First-principles data

the reaction Mo(NH2)F3* → MoF3* + NH2* on Mo/N-terminated β-Mo2N(001) was studied in RPBE//rev-vdW-DF2, where its forward barrier Ea,fwd, referenced to the adsorbed reactant equals 1.04 eV.

*SiICH₃ → *SiCH₃ + *I on t-WSi₂(112) (tetragonal phase, Si-terminated) was studied in RPBE//rev-vdW-DF2 (remark: the saddle is mainly another motion than the bond's breaking), where its forward barrier Ea,fwd, referenced to the adsorbed reactant equals 0.15 eV.

the dissociation of adsorbed CH₃CNHCH₂ into adsorbed CH₃CNCH₂ and H on the Ni/Si-terminated NiSi(111) surface was studied in rev-vdW-DF2 (remark: this method missed its lab check), where its forward barrier Ea,fwd, referenced to the adsorbed reactant equals 1.01 eV.

the reaction SiH2OC(CH3)(CHC(CH3)(O))* → acac* + SiH2* on Sc/Si-terminated ScSi(010) (axes c < a < b) (acac: acetylacetonate) was studied in rev-vdW-DF2 (remark: this method missed its lab check; the program warned about an electronic state), where its forward barrier Ea,fwd, referenced to the adsorbed reactant equals 0.35 eV.